Relaxed structures from a DFT study of NiCl2 adsorbed on Al-terminated NiAl(100)

They can include metastable forms and reference structures, such as a clean host or a free molecule. Learned potentials proposed many of the starting structures, and made any amorphous part.

A slab (Al48Cl2Ni37), relaxed in rev-vdW-DF2 with the first 48 atoms held:
87
Lattice="10.3862 0 0 -3.9947 9.5872 0 0 0 25" pbc="T T F"
Al 1.997 0.4 6
Al 5.992 1.198 6
Al -0.399 1.997 6
Al 3.595 2.796 6
Al 7.59 3.595 6
Al 1.198 4.394 6
Al 5.193 5.193 6
Al -1.198 5.992 6
Al 2.796 6.791 6
Al 6.791 7.59 6
Al 0.399 8.389 6
Al 4.394 9.188 6
Ni 0 0 7.44
Ni 3.995 0.799 7.44
Ni 7.989 1.598 7.44
Ni 1.598 2.397 7.44
Ni 5.593 3.196 7.44
Ni -0.799 3.995 7.44
Ni 3.196 4.794 7.44
Ni 7.19 5.593 7.44
Ni 0.799 6.392 7.44
Ni 4.794 7.19 7.44
Ni -1.598 7.989 7.44
Ni 2.397 8.788 7.44
Al 1.997 0.4 8.881
Al 5.992 1.198 8.881
Al -0.399 1.997 8.881
Al 3.595 2.796 8.881
Al 7.59 3.595 8.881
Al 1.198 4.394 8.881
Al 5.193 5.193 8.881
Al -1.198 5.992 8.881
Al 2.796 6.791 8.881
Al 6.791 7.59 8.881
Al 0.399 8.389 8.881
Al 4.394 9.188 8.881
Ni 0 0 10.321
Ni 3.995 0.799 10.321
Ni 7.989 1.598 10.321
Ni 1.598 2.397 10.321
Ni 5.593 3.196 10.321
Ni -0.799 3.995 10.321
Ni 3.196 4.794 10.321
Ni 7.19 5.593 10.321
Ni 0.799 6.392 10.321
Ni 4.794 7.19 10.321
Ni -1.598 7.989 10.321
Ni 2.397 8.788 10.321
Al 5.183 5.177 11.747
Al 6.802 7.606 11.748
Al 1.989 0.412 11.771
Al 5.985 1.19 11.787
Al -0.403 2.002 11.791
Al 3.581 2.799 11.771
Al 7.582 3.574 11.759
Al 1.192 4.396 11.791
Al -1.182 6.007 11.759
Al 2.793 6.763 11.767
Al 0.405 8.398 11.787
Al 4.418 9.202 11.767
Ni 3.946 0.831 13.241
Ni 5.565 3.18 13.244
Ni -0.858 4.034 13.234
Ni 7.194 5.59 13.154
Ni 4.821 7.172 13.177
Ni -1.593 8.021 13.243
Ni 2.457 8.748 13.193
Ni 0.04 0.01 13.306
Ni 7.947 1.577 13.307
Ni 1.619 2.383 13.339
Ni 3.202 4.753 13.306
Ni 0.802 6.438 13.307
Al -0.429 2.04 14.598
Al 7.545 3.614 14.604
Al 1.148 4.406 14.598
Al 5.238 5.207 14.57
Al -1.233 6.026 14.604
Al 2.846 6.78 14.611
Al 6.795 7.544 14.569
Al 4.424 9.146 14.611
Al 1.976 0.365 14.706
Al 5.991 1.141 14.668
Al 3.619 2.829 14.706
Al 0.452 8.412 14.668
Ni 4.054 0.76 15.976
Cl 2.026 0.07 16.96
Cl 3.91 2.897 16.96

A slab (Al48Cl2Ni37), relaxed in rev-vdW-DF2 with the first 48 atoms held:
87
Lattice="10.3862 0 0 -3.9947 9.5872 0 0 0 25" pbc="T T F"
Al 1.997 0.4 6
Al 5.992 1.198 6
Al -0.399 1.997 6
Al 3.595 2.796 6
Al 7.59 3.595 6
Al 1.198 4.394 6
Al 5.193 5.193 6
Al -1.198 5.992 6
Al 2.796 6.791 6
Al 6.791 7.59 6
Al 0.399 8.389 6
Al 4.394 9.188 6
Ni 0 0 7.44
Ni 3.995 0.799 7.44
Ni 7.989 1.598 7.44
Ni 1.598 2.397 7.44
Ni 5.593 3.196 7.44
Ni -0.799 3.995 7.44
Ni 3.196 4.794 7.44
Ni 7.19 5.593 7.44
Ni 0.799 6.392 7.44
Ni 4.794 7.19 7.44
Ni -1.598 7.989 7.44
Ni 2.397 8.788 7.44
Al 1.997 0.4 8.881
Al 5.992 1.198 8.881
Al -0.399 1.997 8.881
Al 3.595 2.796 8.881
Al 7.59 3.595 8.881
Al 1.198 4.394 8.881
Al 5.193 5.193 8.881
Al -1.198 5.992 8.881
Al 2.796 6.791 8.881
Al 6.791 7.59 8.881
Al 0.399 8.389 8.881
Al 4.394 9.188 8.881
Ni 0 0 10.321
Ni 3.995 0.799 10.321
Ni 7.989 1.598 10.321
Ni 1.598 2.397 10.321
Ni 5.593 3.196 10.321
Ni -0.799 3.995 10.321
Ni 3.196 4.794 10.321
Ni 7.19 5.593 10.321
Ni 0.799 6.392 10.321
Ni 4.794 7.19 10.321
Ni -1.598 7.989 10.321
Ni 2.397 8.788 10.321
Al 1.988 0.379 11.757
Al 6.002 1.219 11.757
Al -0.404 1.997 11.772
Al 3.595 2.812 11.757
Al 7.597 3.594 11.782
Al 1.215 4.399 11.778
Al 5.196 5.2 11.775
Al -1.202 5.985 11.775
Al 2.78 6.787 11.778
Al 6.784 7.591 11.782
Al 0.4 8.373 11.757
Al 4.398 9.188 11.772
Ni 3.995 0.799 13.162
Ni 1.617 2.352 13.2
Ni 7.19 5.593 13.244
Ni 2.377 8.834 13.2
Ni 7.995 1.601 13.268
Ni 5.57 3.213 13.255
Ni -0.759 4.006 13.273
Ni 3.26 4.811 13.305
Ni 0.735 6.374 13.305
Ni 4.754 7.179 13.273
Ni -1.575 7.972 13.255
Ni 6.386 9.583 13.268
Al 2.02 0.378 14.607
Al 5.97 1.22 14.607
Al -0.375 2.005 14.612
Al 3.586 2.743 14.594
Al 7.596 3.579 14.622
Al 1.259 4.349 14.6
Al 2.736 6.836 14.6
Al 6.785 7.605 14.623
Al 0.409 8.442 14.594
Al 4.37 9.18 14.613
Al 5.158 5.19 14.729
Al -1.163 5.995 14.729
Ni 7.191 5.591 15.872
Cl 5.215 5.208 17.026
Cl -1.221 5.978 17.026
